[r2SCAN+D4] monoclinic V2F7 [P2/c]: net magnetization = 0.00 μB/atom
[r²SCAN] cubic ZrCo2Sb [Fm-3m]: net magnetization = 0.72 μB/atom
[GGA-PBE] Zr3Nb6Ga [P4mm]: net magnetization = 0.00 μB/atom
[r²SCAN] Lu4Ni3O9 [P-1] (remark: the magnetic order is undecided): net magnetization = 0.12 μB/atom
[r2SCAN+rVV10] tetragonal SrI2 [P4_2/m]: net magnetization = 0.00 μB/atom
[r2SCAN+rVV10] hexagonal FeCl3 [P6_3/mcm]: net magnetization = 0.00 μB/atom
[GGA-PBE] monoclinic Be3OsB [Cm]: net magnetization = 0.00 μB/atom
[GGA-PBE] La2Zn2I [P63/mmc]: net magnetization = 0.00 μB/atom
[GGA-PBE] monoclinic CuGdS2 [P2_1/c]: net magnetization = 0.00 μB/atom
[r²SCAN] Be6Nb2VN9 [P1]: net magnetization = 0.00 μB/atom
[r2SCAN+rVV10] monoclinic MnTl2Se2 [C2/m]: net magnetization = 0.00 μB/atom
[GGA-PBE] tetragonal SiP2O7 [I-4]: net magnetization = 0.00 μB/atom